A neutral Si vacancy (site 6 of 6) in SiGe (Cm) (36-atom cell, Ge-rich) was studied in MACE-MPA-0 (machine-learned potential), where its formation enthalpy equals 2.11 eV.
Neutral S on the Se site in ordered CdS₀.₅Se₀.₅ (R3̄m) (28-atom cell, μi = μi(pure element)) was studied in PET-OMat-S (machine-learned potential), where its formation enthalpy equals -0.07 eV.
A neutral Ge-site vacancy (site 4 of 4) in Ge₆TeSe₅ (Cm) (36-atom cell, μi = μi(pure element)) was studied in PET-OMAD-S (machine-learned potential), where its formation enthalpy equals 0.27 eV.
A neutral Cr vacancy (site 1 of 2) in HfCr2 (P63/mmc) (36-atom cell, Hf-rich) was studied in DFT (PBEsol), where its formation enthalpy equals 3.39 eV.
Within DFT (PBEsol), a neutral Zn vacancy (site 1 of 3) in MgZn3O4 (Cm) (under -2.4% of biaxial strain in the (11-20) plane, 32-atom cell, from the pure elements) is found to have a formation enthalpy of 5.54 eV.
Within rSCAN, a neutral Li self-interstitial in rhombohedral lithium niobate (R3c) (40-atom cell, μi = μi(pure element)) (remark: doubtful: it includes the strain energy of another functional's geometry) is found to have a formation enthalpy of -0.67 eV.
Neutral Ga on the As site (next to 3 Ga and 1 In) in Ga₂InAs₃ (P3m1) (24-atom cell, μi = μi(pure element)) was studied in AM05 (remark: doubtful: it includes the strain energy of another functional's geometry), where its formation enthalpy equals 1.61 eV.
Within PET-OMAD-S+D3(BJ) (machine-learned potential), a neutral Mo self-interstitial in ordered Mo₀.₇₅W₀.₂₅S₂ (Imm2) (24-atom cell, μi = μi(pure element)) (remark: doubtful: the cells may differ in a second way, such as a distortion that only some of them made, so their differences needn't come from the stated change) is found to have a formation enthalpy of 1.29 eV.
A neutral O interstitial defect in RuHfP (P31m) (27-atom cell, μi = μi(pure element)) was studied in DFT (PBEsol) (remark: doubtful: two programs disagree under PBEsol), where its formation enthalpy equals -1.10 eV.
Within rSCAN, neutral Ga on the Al site (site 5 of 5) in ordered Ga₀.₃₇₅Al₀.₆₂₅As (P3m1) (48-atom cell, μi = μi(pure element)) (remark: doubtful: it includes the strain energy of another functional's geometry) is found to have a formation enthalpy of 0.39 eV.
Within revPBE, a neutral H interstitial defect in rock-salt zirconium nitride (32-site supercell, μ_Zr at the Zr-rich limit) (remark: doubtful: it includes the strain energy of another functional's geometry) is found to have a formation enthalpy of 1.56 eV.
Within MACE-MPA-0 (machine-learned potential), a neutral O-site vacancy (next to 2 Sb and 1 Ta) in TaSbO₅ (Pm) (28-atom cell, μi = μi(pure element)) (remark: doubtful) is found to have a formation enthalpy of 3.15 eV.
Within r²SCAN+D4, a neutral Cl-site vacancy (site 1 of 3) in Na₆Cl₅Br (C2/m) (36-atom cell, μi = μi(pure element)) (remark: doubtful: it includes the strain energy of another functional's geometry) is found to have a formation enthalpy of 5.08 eV.
Within r2SCAN meta-GGA, neutral Ge on the Si site (next to 2 C) in Si₄C₃Ge (Amm2) (32-atom cell, μi = μi(pure element)) is found to have a formation enthalpy of 1.06 eV.
A neutral O-site vacancy in Pb₂Ag₅O₆ (P3̄1m) (26-atom cell, μi = μi(pure element)) was studied in DFT (PBE), where its formation enthalpy equals 1.80 eV.
A neutral Sr-on-Mg antisite in Sr2MgWO6 (I4/m) (40-atom cell, from the pure elements) was studied in DFT (PBE) (remark: doubtful: it includes the strain energy of another functional's geometry), where its formation enthalpy equals 3.68 eV.
Within DFT (PBEsol), a neutral H vacancy in NaH (Fm-3m) (32-atom cell, H-rich) (remark: doubtful) is found to have a formation enthalpy of 1.15 eV.
Within MACE-MPA-0 (machine-learned potential), neutral Al on the N site in AlN (aluminum nitride) (36-site supercell, μ_Al at the Al-rich limit) is found to have a formation enthalpy of 7.60 eV.
A neutral O-site vacancy (site 5 of 5) in SnTiPb₂O₆ (Amm2) (30-atom cell, μi = μi(pure element)) was studied in MACE-MPA-0+D3(BJ) (machine-learned potential), where its formation enthalpy equals 3.10 eV.
A neutral Si vacancy in HfNiSi (I-4m2) (under -0.75% of biaxial strain in the (001) plane (on the ordered crystal's own axes), 24-atom cell, from the pure elements) was studied in MACE-MPA-0 (machine-learned potential), where its formation enthalpy equals 3.91 eV.
A neutral B interstitial in Nb3C2I (P-3m1) (24-atom cell, from the pure elements) was studied in PET-OMat-S (machine-learned potential), where its formation enthalpy equals 1.88 eV.
A neutral Si-site vacancy (site 1 of 2) in ordered Ge₀.₂₅Si₀.₇₅O₂ (Cmmm) (24-atom cell, μi = μi(pure element)) was studied in DFT (PBE), where its formation enthalpy equals 13.45 eV.
Within DFT-LDA, a neutral Hf vacancy in Hf2Ge (I4/mcm) (24-atom cell, Ge-rich) (remark: doubtful: it includes the strain energy of another functional's geometry) is found to have a formation enthalpy of 3.46 eV.
Within DFT (PBE), a neutral O vacancy (site 1 of 3) in SiGe3O8 (Immm) (36-atom cell, from the pure elements) is found to have a formation enthalpy of 4.34 eV.
Within MACE-MPA-0 (machine-learned potential), a neutral Ga-on-As antisite (next to 1 B) in GaBAs2 (R3m) (28-atom cell, from the pure elements) is found to have a formation enthalpy of 0.80 eV.
A neutral Ag self-interstitial in BiGaInAg₉ (P3) (36-atom cell, μi = μi(pure element)) was studied in PET-OMat-S (machine-learned potential), where its formation enthalpy equals 0.69 eV.
Within DFT (PBE), a neutral Pt vacancy in TiPtSi (F-43m) (24-atom cell, from the pure elements) is found to have a formation enthalpy of 3.32 eV.
Neutral C on the Ge site in Si₅C₃Ge₂ (C2) (30-atom cell, μi = μi(pure element)) was studied in SevenNet-l3i5 (machine-learned potential), where its formation enthalpy equals 0.35 eV.
A neutral Zr-site vacancy in ZrLi₂TeO₆ (R3) (40-atom cell, μi = μi(pure element)) was studied in r2SCAN meta-GGA, where its formation enthalpy equals 17.07 eV.
Within r2SCAN meta-GGA, a neutral C-site vacancy in smithsonite (zinc carbonate) (R3̄c) (40-atom cell, μi = μi(pure element)) (remark: doubtful) is found to have a formation enthalpy of 9.98 eV.
Neutral Ge on the Si site in Ge₂SiN₄ (Imma) (28-atom cell, μi = μi(pure element)) was studied in DFT (PBE), where its formation enthalpy equals 2.53 eV.
Within r2SCAN meta-GGA, a neutral Bi vacancy in BiCuSeO (P4/nmm) (32-atom cell, from the pure elements) is found to have a formation enthalpy of 1.08 eV.